- In2BAlN4 (I-4): PBEsol calculated density 6.042 g/cm^3, mean nearest-neighbor separation 1.783 Å, lattice parameter a 4.564 Å, c-axis lattice parameter 8.534 Å, mean distance between the boron site and the 4 closest atoms 1.606 Å
- antifluorite Rb2Se (Fm-3m): GW (G0W0@PBE) theoretical E_gap 3.30 eV
- ZnSnS3 (zinc tin sulfide) (P3m1), initially P3m1: PET-OMat-S+D3(BJ) (machine-learned potential) GH 16.19 GPa, polycrystalline Young's modulus (Hill) 39.55 GPa, second-order elastic constant C11 82.12 GPa, second-order elastic constant C12 5.61 GPa, second-order elastic constant C13 5.69 GPa, second-order elastic constant C33 33.12 GPa
- ErHgSn (F-43m): SevenNet-0 (machine-learned potential) (remark: without LO-TO splitting) ω_max(Γ) 119 1/cm
- Nb4MnC2S4 (P2/m), under uniaxial strain of +3% in the [100] direction: PBEsol maximum distance from C to its first-shell neighbors 2.264 Å, avg. transverse strain εT -0.649 %
- Al4N3P (P-6m2): r2SCAN+D3(BJ) (remark: doubtful) E_form -0.26 eV per atom
- Mn3FeP4 (Pm), -0.75% biaxial strain in the (010) plane: PBE magnetic moment 0.58 μB per atom
- ZrTiSi4 (zirconium titanium silicide) (F222), under uniaxial strain of +1.2% in the [100] direction: PBE lattice parameter a 5.030 Å, b-axis length 8.501 Å, c-axis lattice parameter 8.772 Å, calculated density 4.452 g/cm^3, mean nearest-neighbor separation 2.609 Å, minimum first-shell coordination distance d_min of Ti 2.641 Å
- LiAsF6 (R-3), under uniaxial strain of -1% in the [11-20] direction: PBEsol ε(0) 5.7
- Co-Au-In-Al compound Co2Au2In3Al3 (Pm), under biaxial strain of -2.4% in the (001) plane: PBE (remark: doubtful) DOS within ~0.2 eV of EF 0.349 states/eV per atom
- Mg2ZnO3 (magnesium zinc oxide) (P3m1), (0001) biaxial strain, ε∥ = -2.4%, ε⊥ = 0: optB88-vdW theoretical direct gap Eg,dir 2.089 eV
- Nb-Mo-Co-Ag compound Nb3Mo3CoAg (R3): WC magnetic moment 0.16 μB per atom
- CdCl2-type CoCl2 (R-3m), -2.25% biaxial strain in the (0001) plane: rev-vdW-DF2 maximum local spin moment 2.468 μ_B, total energy per atom referenced to zero strain 6.607 meV per atom, average in-plane stress (tensile positive) -2.176 GPa; vs experiment: unstrained CoCl2 (rhombohedral, R-3m): ordered moment = 3 μB (for Co, neutron diffraction)
- Co-Cu-Al compound Co3Cu3Al2 (R-3m): PBE DOS within ~0.2 eV of EF 0.883 states/eV per atom, spin polarization near EF -61.35 %, maximum local spin moment 1.811 μ_B
- GeCo (Pm-3m), AFM stacking of FM (111) layers: LDA maximum local spin moment 0.000 μ_B
- FeCoPt2B4 (Pm), -1.6% biaxial strain in the (100) plane: LDA maximum distance from B to its first-shell neighbors 2.236 Å, strain component in the direction normal to (100) 1.441 %